DFT results

Sc3CoRuGa4 (space group P-6) / r2SCAN / shear modulus: 61.7 GPa / Young's modulus of elasticity: 157 GPa / negative ratio of transverse to axial strain: 0.27 / mass density: 6.47 g cm⁻³ / inverse volume compressibility: 113 GPa / universal anisotropy index (5G_V/G_R + K_V/K_R − 6): 0.29
TaMnB4 (space group P6/mmm) / r2SCAN / shear modulus: 167 GPa / Young's modulus of elasticity: 393 GPa / negative ratio of transverse to axial strain: 0.17 / mass density: 9.02 g cm⁻³ / inverse volume compressibility: 176 GPa / universal anisotropy index (5G_V/G_R + K_V/K_R − 6): 1.2